Computed values

Ba3Ca (C2/m), neutral Ca-on-Ba antisite (site 1 of 3), 32-atom cell, Ba-rich by HSE06 hybrid DFT (remark: doubtful: it includes the strain energy of another functional's geometry) -> formation energy E$_{f}$ -0.43 eV
tetragonal Y$_{3}$Pt$_{2}$Ni(110) surface (P4/mmm, No. 123), 12.1 Å film by GGA-PBEsol -> work function 3.31 eV
La2SeSO2 (Cmc21, #36) by SevenNet-l3i5 (machine-learned potential) -> atomic volume 20.3 A^3/atom
tetragonal TiPd$_{2}$Zn$_{3}$ (P4mm, No. 99) by r2SCAN meta-GGA -> a 3.181 Å, cell parameter along the c axis 8.605 Å
Hf2FePtSb2 (I-42d) by r2SCAN meta-GGA -> hole effective mass m$_{h}$* harmonically averaged over directions 1.196 m_0, G$_{Hill}$ 75.77 GPa, VRH Young's modulus 195.0 GPa, c$_{11}$ 253.9 GPa, c$_{12}$ 105.6 GPa
monoclinic TiAu$_{4}$ (C2/m, No. 12), lead-for-gold substitution, 1 in 24 by vdW-DF-cx (remark: doubtful: it includes the strain energy of another functional's geometry) -> energy of substitution 1.88 eV
monoclinic Bi$_{2}$In$_{2}$Te$_{3}$S$_{3}$ (Pm, No. 6) by rVV10 -> density 6.255 g/cm³, mean nearest-neighbour distance 2.805 Å, a 7.331 Å, b lattice parameter 4.163 Å, cell parameter along the c axis 9.933 Å, conventional-cell β 99.42 °
tetragonal MgRu$_{2}$Sn$_{2}$ (P4/mbm, No. 127) by MACE-MPA-0 (machine-learned potential) -> lowest optical-branch frequency at the BZ center (negative for an imaginary mode) 26.56 cm-1
PdAuSn (I4mm), (110) surface, 12.5 Å film by MACE-MPA-0 (machine-learned potential) -> surface formation energy 0.46 J m⁻²
trigonal Ta$_{3}$NbTi$_{2}$C$_{6}$ (P3m1, No. 156), neutral carbon vacancy (site 2 of 6), 48-atom cell by r2SCAN meta-GGA -> mean radial displacement of the defect's first coordination shell (positive outward) 0.081 Å, maximum host-atom displacement 0.088 Å
monoclinic NbWV$_{2}$O$_{8}$ (Cm, No. 8) by DFT-LDA -> D(E) averaged from about 0.4 eV below to about 0.4 eV above E$_{F}$ 0.478 states/eV per atom, spin polarization P close to the Fermi level 68.18 %, highest spin magnetic moment among all atomic sites 1.871 μB
Al2Ga2TeSeS2 (Cm) by DFT-LDA -> atomic volume 23.6 A^3/atom